When AgCu₂AsSe₂S₂ (space group Fmm2, orthorhombic) is calculated with OFR2 (remark: doubtful: it includes the strain energy of another functional's geometry), the mixing energy relative to AgCu₂AsS₄ and AgCu₂AsSe₄ in the I-42m structure is 5.473 meV atom⁻¹. When AgCu₂AsSe₃S (space group Cm, monoclinic) is calculated with OFR2 (remark: doubtful: it includes the strain energy of another functional's geometry), the mixing energy relative to AgCu₂AsS₄ and AgCu₂AsSe₄ in the I-42m structure is 2.037 meV atom⁻¹.